Calculated properties

compound  space group  system  functional  remark  result
Mg15Sr2Li2 (11-20) surface  R-3m, no. 166  -  r2SCAN  -  surface energy per unit area 0.70 J/m²
BeZnSe2  I-42d, no. 122  -  HSEsol  -  theoretical E_g^dir 3.45 eV; theoretical band gap including spin-orbit coupling 3.30 eV; density ρ 4.99 g/cm³; decomposition energy (negative if stable) 11 meV/atom
Sc2SbS  P63/mmc, no. 194  -  r2SCAN  -  magnetic moment 0.00 μB per atom
Ti3ScN4  Cmmm, no. 65  -  r²SCAN, quasi-harmonic to first order  -  mean linear thermal expansion coefficient at room temperature from r2SCAN 7.3 10⁻⁶/K; mean α_L (r²SCAN, 300–1000 K) 8.94 10⁻⁶/K; mode-averaged Grüneisen parameter at room temperature calculated with the r²SCAN functional 1.86; α_V B_T (300 K, r²SCAN) 5.82 MPa/K
CsAcNb2O7  P4/mmm  -  r2SCAN  -  bulk modulus 83 GPa
W2Y2O9  P21/c, no. 14  -  Boltzmann equation in the hybrid HSE06  -  coherence (tunnelling) conductivity normalised to total κ_L at room temperature (HSE06 + BTE) 24.00 %; HSE06 mean relative line width of the phonon modes at room temperature from the Peierls-Boltzmann equation 2.80 %
AlAg3  R3, no. 146  -  r2SCAN  -  ΔE_f -0.06 eV/atom
harmunite (calcium ferrite)  -  -  r²SCAN+U  -  volume per atom 10.7 A^3/atom
Cr3AlMg2S8 (02-21) surface  R-3m, no. 166  -  r2SCAN  may be polar  surface energy per unit area 0.91 J/m²
Ca3Pt7Si4  C2/m  -  r²SCAN, for the best-conducting or the mean polarisation  above a zero of ε1 at 0.95 eV that is too damped to count  energy of the lowest-lying plasmon mode for the most conducting or the mean polarization 17.03 eV
V6Mg11O26  P-1, no. 2  gap: HSE06, wavelength: 223, period: 100, width: 30, height: 150  Meep, on r²SCAN+U with the gap of HSE06  -  extinction ratio of the wire grid at 223 nm 15.9 dB; TM transmittance of the wire-grid polarizer at 223 nm 50 %
zinc cyanamide  I-42d, no. 122  temperature: 300, grain: 20, mass of: Zn, mass: 14.0  Boltzmann equation in r²SCAN, with Zn's mass set to 14  -  κ_l,avg (T = 300 K, grain size 20 nm, BTE/r2SCAN, mass of one species altered) 3.54 W/(m·K)
Al2CuRh3 (001) surface  P4/mmm, no. 123  -  r2SCAN  -  surface energy per unit area 2.17 J/m²
TiCuAgTe3  C2/m, no. 12  -  r²SCAN+rVV10  -  density ρ 6.79 g/cm³; decomposition energy (negative if stable) 37 meV/atom; cohesive energy of the solid 3.72 eV/atom
calcium pyrovanadate  P-1, no. 2  -  Boltzmann equation in r²SCAN  -  off-diagonal fraction κ_OD/κ_L at room temperature (BTE, r2SCAN) 23.17 %; κ_L anisotropy (max/min) at room temperature from the r²SCAN phonon BTE 1.58; lowest directional κ_L at room temperature (r2SCAN, phonon BTE) 2.01 W/(m·K); r2SCAN BTE mode-averaged phonon linewidth normalized by frequency at room temperature 3.34 %; r2SCAN direction-averaged lattice thermal conductivity κ_L at room temperature 2.46 W/(m·K)
zincblende cadmium sulfide  -  -  AMSET without the carriers' screening of phonons (r²SCAN's bands fitted to HSE06's, with spin-orbit coupling)  -  fraction of electron scattering due to polar phonons in the pure crystal at 900 K 95 %; n-type power factor anisotropy at 900 K (AMSET, best-axis peak over worst-axis value at the same doping) 1.0; maximum n-type power factor along the best axis at 900 K (AMSET) 4.0 μW/(cm K²); AMSET n-type conductivity at 900 K for n = 10¹⁹ cm⁻³ 68 S/cm; μ_n from AMSET at 900 K and 10¹⁹ electrons/cm³ 42 cm²/(V s)
silver dichloride  C2/m, no. 12  -  r²SCAN+rVV10  -  volume per atom 23.9 A^3/atom
Cu4NiHo  P-6m2, no. 187  -  r2SCAN  -  ΔE_f -0.24 eV/atom
Ag3Er2CsTe5  Cmcm, no. 63  -  HSEsol  4f levels left out  theoretical E_g^dir 1.68 eV; theoretical band gap including spin-orbit coupling 1.39 eV
CuRbO  I4/mmm, no. 139  -  HSE06  -  theoretical E_g 2.78 eV
Ag3Rb3P2  R-3m, no. 166  temperature: 600, doping: 19  scattering in proportion to the density of states in r²SCAN with spin-orbit coupling  -  Seebeck coefficient at 600 K and an electron concentration of 10¹⁹ cm⁻³ (scattering rate proportional to the DOS) -226 uV/K; S (p = 10¹⁹ cm⁻³, T = 600 K, 1/τ ∝ DOS) 428 uV/K
Ru3Cr  P63/mmc, no. 194  -  r2SCAN  -  density ρ 11.00 g/cm³; decomposition energy (negative if stable) 41 meV/atom; cohesive energy of the solid 5.55 eV/atom; density of states at the Fermi level 0.76 per eV per atom
BiIn2Sb (110) surface  I-42d, no. 122  -  r²SCAN+rVV10  -  surface energy per unit area 0.48 J/m²
In3Zr  I4/mmm, no. 139  -  isotropic Eliashberg theory in r²SCAN  -  isotropic Migdal–Eliashberg critical temperature 0.0 K